First-principles data

Formula	Space group	Functional	Bulk modulus [GPa]
TaTi2Mo5	P4_2/mmc	PBEsol	225
IrRhPd	P-3m1	PBEsol	285
MgSc2O	R3m	PBEsol	81
Cr4AgZnS8	F-43m	PET-OMat-S (machine-learned potential)	82
ScMo2AlIn3	Fmm2	PBEsol	128
RuPtNi2	P4/mmm	PET-OMat-S (machine-learned potential)	233
Mg6S5Se	C2/m	SevenNet-0+D3(BJ) (machine-learned potential)	75
K3InBr4	I4/mmm	MACE-MPA-0 (machine-learned potential)	15
Ag2N2C2SO	Pm	r2SCAN+D3(BJ)	20
Sc5AuAl4	P4/mmm	PET-OMAD-S (machine-learned potential)	80
V6IrAu	Pm-3	HSE06	235
ordered Cd0.75Zn0.25S0.75Te0.25	R3m	Stillinger-Weber (force field)	62
Sn3ZnO4	Pm	rVV10	27
MgScRhPd	F-43m	PBEsol	129
LaRh	P21/m	PBEsol	85
AgZnHgGaS2Se2	Cm	r2SCAN	57
NaLi2Rh3S6	R-3	r2SCAN	75
Zr3NbPd2	P4/mmm	PBEsol	143
Ni3AgAl4	P4/mmm	PBEsol	150
Ca3Cu7ZnAg	R-3m	PET-OMAD-S (machine-learned potential)	78
BaBiSb	C2/c	MACE-MPA-0 (machine-learned potential)	38
Ca3PdCu	P21/m	PBEsol	38
Sc8Sn3Bi	I4mm	MACE-MPA-0 (machine-learned potential)	56
Hf2WPt	Cmmm	r2SCAN	190